DFT results

compound; symmetry; method; principal plasma energy ratio ħω_p,mid/ħω_p,max; total solar absorptance of a smooth, flat surface [%]; daylight transmittance at a film thickness of 10 nm [%]; Q_LSP (−ε′/ε″) at 1064 nm; reflectivity R(λ = 1064 nm) [%]; variation of reflectance R with polarisation at 1064 nm [points]
Ta5W3; P4/mmm, No. 123; r2SCAN+rVV10; 1; 36; 22; 1.55; 84; 0